Computed values

When a free-standing 3.04 nm thick (100) film of Cu (space group Fm-3m) (17 atomic layers, 300 K, current along [001]) is calculated with RPBE on rescaled r2SCAN geometries (remark: not checked against measurements), the ballistic conductance per unit width G/W is 40.8 G₀/nm, the G_ballistic/A is 1.01 ×10¹⁵ S/m², the ballistic conductance per area normalized to the bulk value is 0.963 and the bulk-normalized conductivity (CRTA, same τ as bulk) is 0.927. When a freestanding 1.68-nm-thick (10-10)-oriented thin film of MoP (space group P-6m2) (thickness: 12 atomic layers, surfaces: nonequivalent, top termination: P, temperature: 300 K, current direction: [1-210]) is calculated with PBEsol + non-self-consistent spin-orbit coupling on rescaled r2SCAN geometries (remark: not checked against measurements), the Sharvin conductance per width G_Sh/W at a Fermi-level offset of -0.2 eV is 12.3 G₀/nm, the Sharvin conductance per width G_Sh/W at a Fermi-level offset of -0.1 eV is 12.4 G₀/nm, the Sharvin conductance per width G_Sh/W at a Fermi-level offset of +0.1 eV is 11.9 G₀/nm and the Sharvin conductance per width G_Sh/W at a Fermi-level offset of +0.2 eV is 11.6 G₀/nm.